Simulation summary

Task: estimate the DFT-r2SCAN result for Y5Si3 (P63/mcm) (species: S Se).
Answer: exothermicity of reaction with solid S 4.31 eV per S atom, relative mass increase Δm/m0 for the first S uptake step 12.1 %, energy given off on taking up solid Se 3.93 eV per Se atom and relative mass increase Δm/m0 for the first Se uptake step 29.9 %